[SevenNet-0+D3(BJ) (machine-learned potential)] Ag1 Au1 Br3 Cl1 in No. 9: bulk modulus B_0 = 15 GPa
[r²SCAN] zircon-type lutetium orthoarsenate: bulk modulus B_0 = 154 GPa
[MACE-MPA-0 (machine-learned potential)] Cu1 Ni1 Y2 in No. 38: bulk modulus B_0 = 68 GPa
[r²SCAN] Al3 As1 Ga1 Sb3 in No. 6: bulk modulus B_0 = 59 GPa
[PET-OMat-S (machine-learned potential)] C3 Sc1 Zr5 in No. 8: bulk modulus B_0 = 114 GPa
[PBEsol] Rb2 Sn1 Sr1 Te4 in No. 121: bulk modulus B_0 = 16 GPa
[MACE-MPA-0 (machine-learned potential)] Hf5 Ru3 in No. 123: bulk modulus B_0 = 171 GPa
[PBEsol] MoMnIrNi in Pmmm (remark: doubtful): bulk modulus B_0 = 265 GPa